Calculated properties

HSE06 gives the point defect N_O in ordered Mg0.5Cd0.5O (space group Cm) (position 2a, x/a = 0.31, y/b = 0, z/c = 0.46) a donor level (1+/0) above E_v of 0.73 eV, a donor level (1+/0) below E_c of 1.70 eV, an acceptor level (0/1-) above E_v of 2.09 eV and an acceptor level (0/1-) below E_c of 0.33 eV.

r2SCAN predicts that a (100)-oriented C3Hf2Ta2 surface (space group C2/m) (Hf-terminated, with Ta beneath) has an electron work function of 4.8 eV.

r2SCAN with HSE06 band edges predicts that H vacancy in NaBH4 (space group P42/nmc) (in equilibrium with the phases into which the crystal would decompose) has a defect formation energy E^f for a mid-gap Fermi level of 1.18 eV.

r2SCAN+rVV10 predicts that GaSnTe (space group R-3m) has a theoretical monolayer energy gap of 0.00 eV.

r2SCAN predicts that a (0001)-oriented corundum-type Mg4Nb2O9 surface (Mg-terminated, with 3 O beneath) has an E_surf of 1.2 J m⁻².

r2SCAN with HSE06 band edges predicts that the point defect V_O in As2O9Zn4 (space group P2_1/c) (4e site at (0.49, 0.17, 0.01), most favorable growth conditions for the defect) (remark: further charges may be stable) has an energy of formation for net charge +2 with the electron chemical potential at the VBM of -3.07 eV, an energy of formation for net charge +1 with the electron chemical potential at the VBM of 0.04 eV and an energy of formation for net charge 0 with the electron chemical potential at the VBM of 2.24 eV.

r2SCAN+rVV10 gives a randomly substituted solid solution of ZrSe0.333S2.667 (space group P2_1/m) a volume of 21 Å³/atom.

r2SCAN gives a (111)-oriented D03 Ta3W surface (terminated by a half-occupied layer of Ta, with Ta and W beneath) an E_surf of 3.2 J m⁻².

r2SCAN+U predicts that the (010) surface of DyMn2O5 (space group Pbam) (ending in Dy over 2 O, from the bulk band edges) (remark: 4f levels left out) has a VBM depth below vacuum of 4.6 eV.

r2SCAN+rVV10 with HSE06 band edges predicts that the point defect Si_B in B2F2O3Sn (space group P31m) (growth conditions giving the lowest defect formation energy) (remark: further charges may be stable) has an energy of formation for net charge +1 with the electron chemical potential at the VBM of -1.47 eV, an energy of formation for net charge 0 with the electron chemical potential at the VBM of 3.53 eV and an energy of formation for net charge -1 with the electron chemical potential at the VBM of 7.42 eV.

r2SCAN with HSE06 band edges gives the point defect Al_Be in BeCdSe2 (space group Pna2_1) a donor level (1+/0) above E_v of 2.78 eV and a donor level (1+/0) below E_c of 0.03 eV.

r2SCAN+U gives a neutral Mn vacancy in BaNd2Mn2O7 (space group I4/mmm) (Mn-rich) a defect formation energy without geometry optimisation of 5.90 eV and a change in total magnetic moment excluding 4f moments of -7 μB.

r2SCAN gives the (100) surface of W3Mo (space group Fm-3m) (ending in half a plane of WMo over 2 W) an electron work function of 3.7 eV.

HSE06 predicts that the point defect Ca_Zr in monoclinic O2Zr (remark: the host may rearrange around Ca_Zr(0)) has a metastable acceptor level (0/1-) above E_v of 1.67 eV and a metastable acceptor level (0/1-) below E_c of 3.54 eV.

r2SCAN gives the (112) surface of Cs3YF6 (space group I4/mmm) (ending in F over 2 F) a height of occupied surface states above the valence-band maximum (VBM) of 0.40 eV and a direction-averaged surface stress (tensile positive) of 0.2 N/m.

DD-RSH-CAM predicts that Mg on Al's site in La4Al2O9 (space group P21/c) (site 4e at 0.15 0.19 0.62) (remark: further charges may be stable) has a donor level (1+/0) above E_v of 1.48 eV, a donor level (1+/0) below E_c of 5.73 eV, an acceptor level (0/1-) above E_v of 1.99 eV and an acceptor level (0/1-) below E_c of 5.21 eV.